Calculated properties

Task: estimate the GGA-PBEsol result for tetragonal TiSi2C3 (I-4m2).
Answer: Debye temperature from elastic wave velocities 724.2 K

Q: What does revPBE give for cubic LaIn3 (Pm-3m) (uniaxially strained by +3% along [110])?
A: The density of electronic states g(E) within roughly 0.2 eV on either side of the Fermi level is 0.526 states/eV per atom.

Q: What does vdW-DF give for orthorhombic NbMo (Cmme)?
A: The bulk modulus B_0 is 202 GPa.

Task: estimate the PET-OMAD-S (machine-learned potential) result for B3 BeS (uniaxially strained by +3% along [111]) (remark: without LO-TO splitting).
Answer: maximum zone-center phonon frequency (no LO-TO splitting) 566 1/cm